Relaxed structures from a DFT study of one triplet O2 molecule in amorphous GeO2

They can include metastable forms, forms that only their symmetry keeps from distorting, and reference structures, such as a clean host or a free molecule. Many lattices were held, and may come from another functional. Learned potentials proposed many of the starting structures, and made any amorphous part.

A cell of the film with one added O2 (36 Ge and 74 O atoms, net moment 2 μB), relaxed in r2SCAN+rVV10:
110
Lattice="11.4426 -0.0676 -0.373 -0.0677 12.4195 0.459 -0.3731 0.459 12.6983" pbc="T T T"
O 5.963 0.063 -0.024
Ge 0.887 6.269 0.207
O 10.003 7.975 0.712
Ge 9.8 11.548 0.729
O 3.02 10.303 0.841
Ge 11.01 1.757 0.876
O 0.975 2.801 0.851
O 9.569 2.765 1.014
O 6.05 7.02 1.3
Ge 6.954 0.114 1.417
Ge 7.397 5.895 1.36
O 7.104 4.214 1.628
O 10.999 10.712 1.709
O 8.62 12.268 1.802
O 0.908 6.08 1.976
Ge 8.184 2.912 2.094
O 6.947 1.667 2.215
O 1.545 8.739 2.176
Ge 9.397 7.964 2.36
O 8.459 6.505 2.618
O 8.593 9.494 2.558
Ge 2.689 10.014 2.553
O -0.045 0.979 2.773
O 6.259 11.223 2.851
Ge 0.904 7.422 3.112
O 10.778 7.766 3.407
O 4.067 9.352 3.366
O 1.98 11.356 3.424
Ge 0.239 11.682 3.443
O 8.942 3.211 3.647
Ge 7.401 10.163 3.658
O 4.478 0.754 4.281
O 6.592 8.784 4.314
O 1.922 7.435 4.543
O 6.887 4.887 4.641
Ge 4.899 8.506 4.628
O 11.079 10.91 4.558
O 4.796 6.751 4.713
O 8.173 11.126 4.888
Ge 8.17 3.782 5.099
O 4.42 12.156 5.421
O 0.758 5.286 5.683
Ge 6.01 5.956 5.704
Ge 9.727 11.096 5.671
O 7.398 2.391 5.843
O -0.167 2.703 5.858
O 9.836 0.23 6.007
O 9.362 4.609 6.106
Ge 1.269 6.906 6.093
O 1.283 0.393 6.223
Ge 11.082 4.216 6.211
O 4.602 9.134 6.238
O 7.141 7.083 6.431
O -0.197 7.693 6.598
Ge -0.186 1.215 6.777
O 9.727 9.872 6.918
O 5.213 5.08 7.004
O 2.112 10.034 7.082
O 2.576 7.222 7.224
Ge 6.585 2.083 7.346
O 4.821 2.188 7.319
Ge 3.334 8.802 7.388
Ge 10.485 8.435 7.554
O 6.994 0.416 7.673
Ge 1.941 11.639 7.758
O 11.11 1.589 8.109
Ge 7.537 7.357 8.116
O 0.22 4.394 8.25
O 9.274 7.358 8.213
O 3.437 12.237 8.42
Ge 3.767 1.468 8.522
O 2.355 2.488 8.547
O 6.99 3.351 8.519
Ge 5.897 4.744 8.591
O 6.826 8.879 8.603
O 3.974 8.845 9.011
O 0.714 11.528 9.009
Ge 0.739 2.922 9.073
O 6.86 6.104 9.161
O 0.157 8.759 9.261
O 8.584 11.105 9.543
O 4.502 4.481 9.624
Ge 5.528 9.259 9.713
Ge 7.099 12.017 9.661
O 5.734 10.97 10.044
O 4.403 1.287 10.143
Ge 0.644 10.2 10.139
O 7.238 0.866 10.428
O 0.533 3.156 10.779
O 8.841 8.547 10.764
O 2.207 10.077 10.919
Ge 9.238 10.249 10.921
O 10.94 10.616 11.004
Ge 5.781 1.464 11.206
O 5.646 8.43 11.249
Ge 4.546 4.22 11.37
O 5.923 3.156 11.671
O 10.394 6.228 11.839
O 3.132 3.344 11.952
Ge 1.447 3.822 12.117
Ge 9.12 7.401 12.069
O 1.603 5.57 12.177
O 4.797 5.732 12.165
O 10.346 1 12.317
O 0.706 8.381 12.342
O 8.532 10.981 12.348
O 7.684 6.489 12.418
Ge 4.835 7.453 12.448
Ge 2.166 9.374 12.538
O 3.258 8.041 12.842

A cell of the film with one added O2 (36 Ge and 74 O atoms, net moment 2 μB), relaxed in r2SCAN+rVV10:
110
Lattice="11.4426 -0.0676 -0.373 -0.0677 12.4195 0.459 -0.3731 0.459 12.6983" pbc="T T T"
O 5.966 0.053 -0.012
O 10.011 7.973 0.711
Ge 9.808 11.55 0.737
O 3.018 10.294 0.828
Ge 11.023 1.756 0.89
O 0.985 2.805 0.866
O 9.583 2.764 1.031
O 6.054 7.015 1.304
Ge 6.96 0.111 1.426
Ge 7.405 5.894 1.363
O 7.114 4.213 1.634
O 11.008 10.709 1.712
O 8.628 12.265 1.813
O 0.896 6.072 1.966
Ge 8.192 2.911 2.103
O 6.952 1.668 2.215
O 1.543 8.731 2.17
O 3.806 4.781 2.275
Ge 9.406 7.965 2.359
Ge 2.693 10.001 2.54
O 8.467 6.506 2.619
O 8.598 9.493 2.553
O -0.026 0.972 2.782
O 6.266 11.223 2.867
Ge 0.906 7.412 3.104
O 4.077 9.318 3.327
O 3.491 4.306 3.358
O 10.785 7.763 3.408
O 1.993 11.339 3.425
Ge 0.254 11.674 3.446
O 8.942 3.205 3.659
Ge 7.408 10.152 3.659
O 6.595 8.769 4.304
O 1.927 7.41 4.533
O 6.887 4.886 4.645
Ge 4.9 8.5 4.613
O 11.09 10.901 4.559
O 4.79 6.748 4.722
O 8.182 11.096 4.901
Ge 8.173 3.784 5.11
O 0.785 5.253 5.695
Ge 6.004 5.949 5.708
Ge 9.74 11.079 5.675
O 7.399 2.398 5.861
O -0.184 2.691 5.872
O 9.831 0.21 6.017
O 9.369 4.617 6.107
Ge 1.288 6.879 6.088
O 1.268 0.382 6.232
Ge 11.084 4.208 6.221
O 4.58 9.168 6.204
O 7.129 7.084 6.435
O -0.186 7.642 6.612
Ge -0.199 1.203 6.791
O 9.756 9.851 6.917
O 5.208 5.07 7.005
O 2.098 10.02 7.1
O 2.6 7.212 7.207
O 4.813 2.194 7.341
Ge 6.575 2.087 7.359
Ge 3.34 8.8 7.375
Ge 10.496 8.406 7.556
O 6.98 0.417 7.679
Ge 1.93 11.63 7.766
O 11.092 1.58 8.123
Ge 7.535 7.352 8.117
O 9.272 7.343 8.213
O 0.211 4.381 8.264
O 3.434 12.231 8.406
Ge 3.758 1.456 8.532
O 6.986 3.355 8.53
O 2.341 2.468 8.56
Ge 5.886 4.742 8.597
O 6.836 8.881 8.605
O 3.989 8.828 8.994
O 0.708 11.519 9.02
Ge 0.727 2.908 9.087
O 6.844 6.109 9.164
O 0.161 8.736 9.267
O 8.58 11.111 9.547
O 4.491 4.474 9.629
Ge 5.533 9.253 9.711
Ge 7.09 12.015 9.665
O 5.728 10.964 10.047
Ge 0.643 10.181 10.139
O 4.391 1.265 10.154
O 7.229 0.861 10.434
O 0.53 3.14 10.795
O 8.835 8.552 10.765
O 2.215 10.06 10.905
Ge 9.237 10.254 10.922
O 10.943 10.605 11.004
Ge 5.771 1.453 11.215
O 5.645 8.431 11.251
Ge 4.545 4.215 11.376
O 5.917 3.145 11.674
O 10.393 6.23 11.827
O 3.134 3.34 11.964
Ge 1.448 3.818 12.124
Ge 9.121 7.404 12.066
O 1.6 5.566 12.163
O 4.821 5.729 12.156
O 10.355 1.002 12.329
O 0.712 8.376 12.334
O 7.687 6.492 12.421
Ge 4.844 7.446 12.45
O 8.539 10.986 12.353
Ge 2.178 9.362 12.525
O 3.263 8.027 12.842
Ge 0.514 6.724 12.895

A cell of the film with one added O2 (36 Ge and 74 O atoms, net moment 2 μB), relaxed in r2SCAN+rVV10:
110
Lattice="11.4426 -0.0676 -0.373 -0.0677 12.4195 0.459 -0.3731 0.459 12.6983" pbc="T T T"
O 5.992 0.036 -0.032
Ge 0.887 6.27 0.202
O 10.008 7.982 0.71
Ge 9.803 11.546 0.742
O 3.015 10.312 0.837
Ge 11.027 1.749 0.89
O 0.994 2.789 0.863
O 9.592 2.764 1.031
O 6.056 7.016 1.306
Ge 6.959 0.111 1.423
Ge 7.409 5.897 1.363
O 7.122 4.215 1.629
O 11.005 10.704 1.715
O 8.628 12.263 1.822
O 3.896 1.101 1.932
O 0.903 6.078 1.971
Ge 8.198 2.911 2.099
O 6.954 1.672 2.206
O 1.556 8.732 2.164
Ge 9.406 7.971 2.359
Ge 2.696 10.01 2.549
O 8.473 6.508 2.618
O 8.594 9.496 2.558
O -0.023 0.968 2.784
O 3.624 1.91 2.811
O 6.261 11.228 2.868
Ge 0.91 7.421 3.105
O 4.081 9.329 3.333
O 10.788 7.776 3.404
O 1.98 11.325 3.454
Ge 0.243 11.666 3.454
O 8.944 3.207 3.657
Ge 7.401 10.156 3.662
O 6.591 8.772 4.308
O 1.924 7.431 4.539
O 6.893 4.896 4.642
Ge 4.896 8.503 4.62
O 11.07 10.898 4.564
O 4.788 6.75 4.727
O 8.167 11.101 4.91
Ge 8.169 3.785 5.106
O 0.762 5.282 5.69
Ge 6.01 5.957 5.708
Ge 9.725 11.094 5.683
O 7.387 2.401 5.849
O -0.164 2.705 5.864
O 9.825 0.235 6.003
O 9.363 4.609 6.113
Ge 1.273 6.904 6.091
O 1.264 0.382 6.229
Ge 11.083 4.217 6.219
O 4.576 9.17 6.211
O 7.133 7.092 6.435
O -0.193 7.687 6.604
Ge -0.198 1.216 6.782
O 9.747 9.881 6.941
O 5.218 5.075 7.007
O 2.093 10.027 7.107
O 2.586 7.221 7.215
O 4.812 2.201 7.339
Ge 6.575 2.088 7.353
Ge 3.334 8.805 7.382
Ge 10.492 8.431 7.561
O 6.978 0.416 7.669
Ge 1.927 11.637 7.77
O 11.093 1.59 8.114
Ge 7.539 7.359 8.118
O 9.276 7.355 8.213
O 0.217 4.392 8.259
O 3.434 12.239 8.402
Ge 3.759 1.463 8.53
O 6.992 3.353 8.526
O 2.341 2.474 8.561
Ge 5.898 4.745 8.597
O 6.833 8.884 8.607
O 3.985 8.835 9.001
O 0.712 11.534 9.031
Ge 0.727 2.917 9.082
O 6.859 6.109 9.163
O 0.16 8.752 9.272
O 8.583 11.116 9.546
O 4.504 4.481 9.63
Ge 5.531 9.257 9.715
Ge 7.093 12.02 9.658
O 5.732 10.969 10.049
Ge 0.645 10.194 10.148
O 4.393 1.273 10.152
O 7.234 0.877 10.414
O 0.524 3.151 10.79
O 8.838 8.557 10.764
O 2.214 10.072 10.918
Ge 9.236 10.26 10.924
O 10.941 10.614 11.012
Ge 5.779 1.456 11.208
O 5.644 8.428 11.252
Ge 4.547 4.218 11.376
O 5.915 3.146 11.682
O 10.393 6.235 11.833
O 3.132 3.342 11.953
Ge 1.446 3.817 12.122
Ge 9.121 7.41 12.066
O 1.6 5.565 12.177
O 4.797 5.73 12.171
O 10.352 0.996 12.331
O 0.714 8.379 12.335
O 7.687 6.498 12.418
O 8.532 10.989 12.353
Ge 4.841 7.45 12.455
Ge 2.174 9.373 12.539
O 3.266 8.044 12.854

A cell of the film with one added O2 (36 Ge and 74 O atoms, net moment 2 μB), relaxed in r2SCAN+rVV10:
110
Lattice="11.4426 -0.0676 -0.373 -0.0677 12.4195 0.459 -0.3731 0.459 12.6983" pbc="T T T"
O 5.976 0.039 -0.016
Ge 0.893 6.24 0.217
O 10.016 7.958 0.718
Ge 9.814 11.526 0.74
O 3.028 10.269 0.834
Ge 11.029 1.731 0.894
O 0.997 2.773 0.872
O 9.591 2.742 1.034
O 6.053 6.983 1.315
Ge 6.967 0.093 1.424
Ge 7.412 5.872 1.371
O 7.123 4.191 1.64
O 11.01 10.684 1.718
O 8.634 12.247 1.812
O 0.898 6.053 1.987
Ge 8.203 2.888 2.11
O 6.961 1.647 2.219
O 3.808 4.641 2.231
O 1.555 8.71 2.176
Ge 9.408 7.951 2.365
Ge 2.704 9.981 2.546
O 8.473 6.49 2.625
O 8.596 9.477 2.554
O -0.025 0.948 2.788
O 6.268 11.207 2.862
Ge 0.909 7.4 3.117
O 4.037 4.044 3.276
O 4.087 9.31 3.341
O 10.787 7.757 3.416
O 1.997 11.32 3.427
Ge 0.258 11.65 3.451
O 8.955 3.186 3.663
Ge 7.411 10.143 3.662
O 6.603 8.766 4.324
O 1.929 7.409 4.547
O 6.907 4.875 4.648
Ge 4.908 8.49 4.628
O 11.096 10.881 4.566
O 4.801 6.736 4.722
O 8.19 11.101 4.891
Ge 8.184 3.764 5.114
O 0.786 5.25 5.693
Ge 6.013 5.933 5.707
Ge 9.742 11.073 5.676
O 7.402 2.377 5.854
O -0.159 2.678 5.87
O 9.84 0.203 6.019
O 9.38 4.59 6.118
Ge 1.287 6.874 6.099
O 1.278 0.364 6.237
Ge 11.099 4.192 6.223
O 4.585 9.151 6.22
O 7.129 7.071 6.44
O -0.188 7.635 6.62
Ge -0.186 1.192 6.793
O 9.747 9.841 6.916
O 5.217 5.045 6.999
O 2.1 10.004 7.114
O 2.6 7.198 7.22
O 4.82 2.175 7.336
Ge 6.582 2.061 7.352
Ge 3.342 8.785 7.39
Ge 10.489 8.4 7.56
O 6.985 0.391 7.674
Ge 1.939 11.616 7.775
O 11.1 1.573 8.123
Ge 7.533 7.332 8.124
O 9.27 7.331 8.218
O 0.23 4.372 8.264
O 3.447 12.215 8.409
Ge 3.767 1.442 8.532
O 6.994 3.327 8.525
O 2.347 2.448 8.56
Ge 5.892 4.713 8.591
O 6.835 8.857 8.619
O 3.989 8.807 9.01
O 0.722 11.516 9.035
Ge 0.737 2.897 9.09
O 6.846 6.08 9.163
O 0.155 8.734 9.271
O 8.585 11.084 9.547
O 4.496 4.44 9.622
Ge 5.533 9.232 9.726
Ge 7.097 11.991 9.661
Ge 0.647 10.173 10.146
O 5.732 10.945 10.05
O 4.401 1.253 10.154
O 7.239 0.841 10.427
O 0.539 3.131 10.798
O 8.846 8.529 10.771
O 2.215 10.036 10.915
Ge 9.242 10.232 10.926
O 10.946 10.591 11.014
Ge 5.785 1.437 11.211
O 5.646 8.42 11.271
Ge 4.553 4.193 11.371
O 5.93 3.129 11.671
O 10.399 6.204 11.847
O 3.145 3.318 11.966
Ge 1.459 3.795 12.134
O 4.828 5.711 12.14
Ge 9.131 7.385 12.075
O 1.61 5.543 12.188
O 10.364 0.977 12.332
O 0.711 8.35 12.348
O 7.693 6.477 12.428
O 8.542 10.966 12.355
Ge 4.844 7.422 12.46
Ge 2.177 9.335 12.535
O 3.261 7.999 12.85

A cell of the film with one added O2 (36 Ge and 74 O atoms, net moment 2 μB), relaxed in r2SCAN+rVV10:
110
Lattice="11.4426 -0.0676 -0.373 -0.0677 12.4195 0.459 -0.3731 0.459 12.6983" pbc="T T T"
O 5.912 0.055 -0.043
Ge 0.859 6.28 0.221
O 9.968 7.973 0.713
Ge 9.74 11.573 0.694
Ge 10.95 1.783 0.835
O 0.9 2.847 0.814
O 3.023 10.245 0.805
O 9.504 2.78 0.988
Ge 7.356 5.899 1.35
O 6.013 7.03 1.276
Ge 6.896 0.115 1.403
O 7.045 4.224 1.627
O 10.956 10.741 1.655
O 8.563 12.272 1.783
O 0.876 6.099 1.99
Ge 8.124 2.916 2.076
O 6.884 1.673 2.188
O 1.453 8.778 2.188
Ge 9.35 7.968 2.356
O 8.55 9.502 2.537
Ge 2.65 10.008 2.516
O 8.407 6.512 2.614
O -0.083 0.998 2.721
O 6.211 11.23 2.851
Ge 0.85 7.446 3.122
O 4.018 9.333 3.335
O 1.958 11.39 3.342
O 10.718 7.766 3.42
Ge 0.213 11.703 3.383
O 8.891 3.199 3.625
Ge 7.363 10.169 3.643
O 6.551 8.789 4.295
O 1.878 7.462 4.547
O 11.065 10.933 4.506
O 6.844 4.881 4.628
Ge 4.857 8.506 4.603
O 4.753 6.752 4.694
O 8.153 11.123 4.869
Ge 8.141 3.789 5.081
O 11.208 2.614 5.454
O 0.78 5.24 5.626
Ge 9.718 11.082 5.632
Ge 5.964 5.952 5.685
O 7.393 2.404 5.854
O 9.813 0.188 6.02
O 9.352 4.637 6.047
Ge 1.257 6.861 6.083
O 1.25 0.397 6.214
Ge 11.063 4.212 6.155
O 4.549 9.153 6.204
O 11.201 7.478 6.265
Ge 11.216 1.139 6.394
O 7.089 7.083 6.415
O 9.73 9.815 6.834
O 5.163 5.073 6.981
O 2.063 10.02 7.075
O 2.561 7.205 7.209
Ge 6.55 2.09 7.34
O 4.786 2.172 7.294
Ge 3.298 8.796 7.366
Ge 10.45 8.389 7.533
O 6.968 0.425 7.668
Ge 1.89 11.629 7.746
O 11.093 1.595 8.097
Ge 7.482 7.362 8.099
O 0.197 4.402 8.192
O 9.215 7.356 8.213
O 3.381 12.23 8.416
Ge 3.727 1.466 8.502
O 2.333 2.509 8.54
O 6.935 3.359 8.519
Ge 5.839 4.751 8.574
O 6.786 8.893 8.577
Ge 0.711 2.946 9.044
O 3.942 8.839 8.987
O 0.641 11.506 8.971
O 6.789 6.119 9.144
O 0.112 8.734 9.244
O 8.546 11.09 9.521
O 4.446 4.482 9.607
Ge 7.069 12.014 9.649
Ge 5.491 9.265 9.692
O 5.694 10.975 10.028
O 4.381 1.286 10.116
Ge 0.592 10.184 10.108
O 7.212 0.856 10.424
O 0.475 3.249 10.736
O 8.806 8.538 10.76
O 2.169 10.051 10.864
Ge 9.199 10.241 10.905
O 1.602 0.483 11.032
O 10.902 10.604 10.984
Ge 5.751 1.458 11.189
O 5.616 8.435 11.227
Ge 4.506 4.216 11.352
O 5.88 3.149 11.656
O 10.371 6.227 11.848
O 3.082 3.357 11.928
Ge 1.4 3.855 12.093
O 4.799 5.721 12.144
Ge 9.093 7.398 12.068
O 1.784 0.793 12.202
O 1.588 5.596 12.19
O 10.26 1.034 12.273
O 0.665 8.39 12.348
O 8.485 10.984 12.322
O 7.657 6.485 12.414
Ge 4.813 7.441 12.417
Ge 2.151 9.347 12.48
O 3.217 7.997 12.778

A cell of the film with one added O2 (36 Ge and 74 O atoms, net moment 2 μB), relaxed in r2SCAN+rVV10:
110
Lattice="11.4426 -0.0676 -0.373 -0.0677 12.4195 0.459 -0.3731 0.459 12.6983" pbc="T T T"
O 5.99 0.025 -0.035
Ge 0.938 6.221 0.237
O 10.051 7.931 0.723
Ge 9.842 11.504 0.723
O 3.047 10.24 0.825
Ge 11.068 1.705 0.878
O 1.033 2.75 0.86
O 9.627 2.714 1.008
Ge 7.446 5.847 1.35
O 6.088 6.959 1.294
Ge 6.988 0.077 1.402
O 7.158 4.163 1.601
O 11.023 10.662 1.719
O 8.654 12.23 1.78
O 0.944 6.035 2.006
Ge 8.238 2.866 2.082
O 6.994 1.628 2.203
O 1.559 8.698 2.204
Ge 9.43 7.919 2.365
O 8.61 9.443 2.539
Ge 2.719 9.963 2.54
O 8.496 6.456 2.617
O -0.005 0.928 2.778
O 6.294 11.192 2.846
Ge 0.93 7.38 3.14
O 4.109 9.3 3.334
O 10.799 7.725 3.43
O 2.023 11.317 3.404
Ge 0.281 11.631 3.443
O 8.991 3.181 3.632
Ge 7.44 10.133 3.649
O 6.63 8.771 4.34
O 6.916 4.83 4.634
O 1.944 7.38 4.573
Ge 4.935 8.476 4.615
O 11.139 10.858 4.566
O 4.835 6.721 4.683
O 8.238 11.101 4.857
Ge 8.216 3.74 5.088
O 0.841 5.168 5.689
Ge 6.028 5.905 5.68
Ge 9.775 11.016 5.669
O 7.456 2.336 5.819
O -0.183 2.615 5.88
O 9.408 4.572 6.091
Ge 1.32 6.796 6.114
O 1.307 0.33 6.233
Ge 11.119 4.144 6.215
O 4.601 9.109 6.216
O 7.161 7.022 6.42
O 9.808 12.53 6.533
O -0.174 7.498 6.662
Ge -0.165 1.134 6.811
O 9.742 9.728 6.849
O 5.196 5.04 6.966
O 2.116 9.949 7.113
O 2.629 7.143 7.233
Ge 6.612 2.03 7.307
O 4.848 2.109 7.277
Ge 3.365 8.733 7.387
Ge 10.501 8.325 7.558
O 7.045 0.374 7.657
Ge 1.964 11.569 7.761
O 11.147 1.521 8.141
Ge 7.543 7.294 8.107
O 9.278 7.272 8.235
O 0.247 4.324 8.258
O 3.47 12.162 8.402
Ge 3.801 1.4 8.493
O 2.384 2.412 8.505
O 6.987 3.32 8.462
Ge 5.875 4.695 8.553
O 6.869 8.834 8.59
O 4.026 8.768 9.002
O 0.732 11.467 9.008
Ge 0.786 2.857 9.079
O 6.818 6.062 9.142
O 0.16 8.694 9.266
O 8.624 11.051 9.532
O 4.498 4.401 9.602
Ge 7.141 11.968 9.641
Ge 5.573 9.213 9.702
O 5.766 10.929 10.012
O 4.435 1.235 10.119
O 9.279 3.09 10.126
Ge 0.665 10.135 10.132
O 7.271 0.808 10.416
O 8.78 4.054 10.691
O 0.645 3.099 10.788
O 8.892 8.499 10.764
O 2.241 10.005 10.887
Ge 9.276 10.204 10.916
O 10.98 10.562 11.008
Ge 5.813 1.41 11.185
O 5.702 8.42 11.256
Ge 4.599 4.172 11.353
O 5.975 3.104 11.634
O 10.449 6.183 11.86
O 3.21 3.307 11.999
Ge 1.521 3.778 12.14
O 4.882 5.699 12.102
Ge 9.177 7.361 12.073
O 1.66 5.526 12.209
O 10.406 0.948 12.318
O 8.571 10.94 12.34
O 7.733 6.46 12.411
Ge 4.897 7.41 12.431
O 0.753 8.331 12.362
Ge 2.221 9.315 12.51
O 3.311 7.982 12.815

A cell of the film with one added O2 (36 Ge and 74 O atoms, net moment 2 μB), relaxed in r2SCAN+rVV10:
110
Lattice="11.9924 -0.0531 -0.4534 -0.0619 13.0124 -0.0189 -0.4539 0.0146 11.75" pbc="T T T"
O 10.176 2.922 -0.34
Ge 7.851 6.193 -0.254
Ge 10.513 12.734 -0.309
Ge 1.086 11.471 0.145
O 6.15 6.488 0.18
O 6.056 2.419 0.378
Ge 11.74 3.275 0.397
O 4.668 12.855 0.546
O 11.708 0.782 0.594
O 11.631 5.049 0.607
O 9.12 12.616 0.736
O 8.759 5.502 1.046
O 4.495 10.081 1.015
Ge 8.371 11.045 0.986
Ge 5.19 11.569 1.61
Ge 10.392 5.715 1.669
O 4.103 4.248 1.772
O 9.578 10.085 1.813
Ge 5.49 3.133 1.859
O 6.901 11.307 1.893
O 1.209 11.739 1.88
O 10.588 7.427 1.988
O 2.485 1.177 2.106
Ge 0.892 0.418 2.299
O 6.821 4.127 2.432
O 0.007 2.784 2.533
Ge 9.55 8.617 2.759
O 7.834 8.242 2.901
O 5.08 1.883 3.055
O 4.443 12.1 3.103
Ge 3.789 0.707 3.225
O 10.459 4.838 3.202
Ge 3.66 4.771 3.39
Ge 11.181 3.261 3.543
O 3.045 6.406 3.565
O 0.326 0.466 3.955
O 2.573 3.534 3.993
O 5.259 8.063 3.963
O 9.862 2.216 4.072
Ge 6.722 4.608 4.127
O 10.228 8.982 4.325
Ge 6.944 7.78 4.35
O 9.196 12.104 4.423
O 5.021 4.735 4.509
O 7.479 6.113 4.613
O 3.05 0.614 4.831
Ge 3.824 7.432 4.778
O 1.46 11.125 4.79
O 7.382 3.253 4.976
Ge 1.423 12.839 5.107
O 2.579 8.592 5.199
O 10.082 11.988 5.259
O 0.224 3.235 5.412
Ge 9.002 2.833 5.466
Ge 1.915 3.627 5.609
O 7.374 8.773 5.738
Ge 10.977 8.34 5.757
O -0.192 6.855 5.995
Ge 1.769 9.913 6.014
O 9.89 4.215 6.118
O 2.103 5.288 6.113
O 4.431 6.698 6.268
O 0.966 0.313 6.719
O 0.228 9.499 6.746
O 8.595 1.738 6.777
O 2.639 2.681 6.876
O 9.816 8.073 7.037
Ge 0.989 6.191 7.109
O 5.839 1.441 7.34
Ge 8.091 8.292 7.266
O 2.605 10.793 7.267
O 6.985 4.114 7.502
Ge 1.988 1.304 7.748
Ge 7.253 2.381 7.746
Ge 10.541 4.419 7.742
O 7.166 6.906 7.845
Ge 3.846 7.262 7.815
O 4.528 8.879 7.841
O 2.07 7.317 7.935
O 5.296 11.603 7.907
O 0.168 5.125 8.236
Ge 3.993 10.474 8.283
Ge 5.056 0.263 8.368
O 3.318 0.369 8.377
Ge 7.687 5.371 8.504
O 10.572 2.914 8.63
O 9.441 5.482 8.594
O 7.922 9.464 8.561
O 1.03 1.831 9.097
O 4.513 6.379 9.19
O 7.798 2.32 9.416
Ge 9.495 2.22 9.819
O 9.89 0.516 9.921
O 5.631 0.597 9.989
O 3.597 10.741 9.966
O 7.178 5.108 10.152
Ge 7.417 9.079 10.196
O 5.692 8.804 10.312
Ge 4.792 7.324 10.663
Ge 1.501 1.606 10.774
O 3.192 2.063 10.88
O 8.213 7.687 10.943
O 1.297 12.889 11.045
O 3.234 7.986 11.111
O 7.7 10.553 11.074
O 10.905 11.255 11.077
Ge 4.656 1.211 11.292
Ge 3.12 9.728 11.318
O 1.399 9.988 11.491
O 0.679 2.913 11.629

A cell of the film with one added O2 (36 Ge and 74 O atoms, net moment 2 μB), relaxed in r2SCAN+rVV10:
110
Lattice="11.9924 -0.0531 -0.4534 -0.0619 13.0124 -0.0189 -0.4539 0.0146 11.75" pbc="T T T"
O 10.185 2.92 -0.333
Ge 7.846 6.188 -0.258
Ge 10.525 12.738 -0.305
Ge 1.092 11.467 0.148
O 6.143 6.48 0.175
O 6.061 2.413 0.378
Ge 11.746 3.283 0.404
O 4.663 12.854 0.544
O 11.715 0.778 0.612
O 11.63 5.057 0.61
O 9.118 12.617 0.722
O 8.754 5.5 1.042
O 4.481 10.078 1.018
Ge 8.371 11.044 0.963
Ge 5.187 11.565 1.603
Ge 10.385 5.718 1.67
O 4.101 4.237 1.772
O 9.568 10.082 1.801
Ge 5.494 3.128 1.858
O 6.898 11.298 1.866
O 1.223 11.729 1.883
O 10.575 7.429 1.99
O 2.496 1.169 2.115
Ge 0.906 0.406 2.307
O 6.821 4.126 2.432
O 0.009 2.793 2.54
Ge 9.534 8.62 2.756
O 7.818 8.246 2.896
O 5.093 1.879 3.058
O 4.456 12.095 3.104
Ge 3.804 0.703 3.231
O 10.451 4.843 3.204
Ge 3.655 4.764 3.388
Ge 11.177 3.267 3.546
O 3.034 6.398 3.558
O 0.345 0.466 3.964
O 2.571 3.528 3.998
O 5.24 8.063 3.954
O 9.859 2.219 4.072
Ge 6.717 4.605 4.127
Ge 6.925 7.78 4.343
O 10.21 8.994 4.321
O 5.016 4.731 4.506
O 8.533 11.923 4.462
O 7.468 6.115 4.609
O 7.641 12.752 4.595
O 3.075 0.61 4.843
Ge 3.806 7.431 4.771
O 1.473 11.127 4.797
O 7.378 3.253 4.98
Ge 1.445 12.842 5.115
O 2.559 8.585 5.199
O 0.218 3.241 5.416
Ge 9 2.837 5.465
Ge 1.909 3.632 5.612
Ge 10.961 8.342 5.747
O 7.352 8.772 5.732
O -0.201 6.862 5.985
Ge 1.757 9.91 6.02
O 9.886 4.223 6.114
O 2.094 5.295 6.108
O 4.422 6.699 6.26
O 0.976 0.315 6.723
O 0.21 9.502 6.741
O 8.613 1.75 6.789
O 2.632 2.691 6.883
O 9.798 8.066 7.025
Ge 0.98 6.201 7.101
O 5.857 1.427 7.338
Ge 8.074 8.285 7.256
O 2.594 10.781 7.28
O 6.979 4.105 7.508
Ge 10.535 4.427 7.739
Ge 1.99 1.31 7.755
Ge 7.263 2.375 7.755
O 7.151 6.9 7.839
Ge 3.84 7.261 7.808
O 4.529 8.875 7.839
O 2.064 7.325 7.928
O 5.293 11.598 7.899
O 0.161 5.139 8.232
Ge 3.993 10.469 8.283
Ge 5.062 0.258 8.365
O 3.324 0.375 8.376
Ge 7.679 5.369 8.502
O 10.581 2.929 8.637
O 9.432 5.487 8.59
O 7.909 9.457 8.551
O 1.032 1.832 9.106
O 4.503 6.374 9.183
O 7.81 2.312 9.424
Ge 9.509 2.223 9.822
O 9.917 0.523 9.923
O 5.635 0.591 9.988
O 3.607 10.738 9.968
O 7.174 5.101 10.15
Ge 7.411 9.072 10.187
O 5.687 8.797 10.314
Ge 4.785 7.316 10.658
Ge 1.506 1.608 10.783
O 3.197 2.063 10.88
O 8.208 7.681 10.937
O 3.23 7.979 11.108
O 7.704 10.55 11.053
O 10.911 11.255 11.083
O 1.3 12.891 11.053
Ge 4.66 1.207 11.29
Ge 3.119 9.722 11.315
O 1.398 9.985 11.478
O 0.687 2.914 11.643
